With DD-PBE0 on HSE06 geometries, we obtain for Y on Al's site next to a vacancy of N in wurtzite AlN (P63mc) (charge -1, spin 1, about Cs symmetry, nucleus: Al with 4 N at 1.86 to 1.90 Å, 5.32 Å from the atom with the most spin, mean of 2 alike) (remark: the ground state is unsure; the isotropic part lacks core polarization) an a_iso(²⁷Al) of 15.4 MHz and a b(²⁷Al) = (A_∥ − A_iso)/2 of 1.02 MHz.